DFT results

Mo(110), with half a layer of O in threefold hollows (2×1), surface Mo atom (bonded to 2 O and 10 Mo, and to N of the adsorbate; 1.1 Å below the adsorbate-free surface's top heavy atom) beside intact adsorbed Sn(NMe2)4, coverage 0.89 per nm²
functional: PBEsol ΔSCF on r2SCAN+rVV10 geometries
remark: its lab check passed, but had no case like this
BE(Mo 3d5/2) relative to the Fermi edge with single-line experimental calibration: 228.32 eV
ΔE$_{B}$(Mo 3d5/2) relative to the substrate line: 0.42 eV